Simulation summary

- gaseous Nb(NtBu)(NEt2), name: (tert-butylimido)(diethylamido)niobium: ωB97M-V without VV10//ωB97X-D3(BJ) (remark: not checked against measurements; a ground state's spin is unsure) mean static electronic polarizability 28.1 Å³
- gaseous SiH(NHtBu)2, name: bis(tert-butylamido)hydridosilicon: ωB97M-V without VV10//ωB97X-D3(BJ) (remark: not checked against measurements) mean static electronic polarizability 22.4 Å³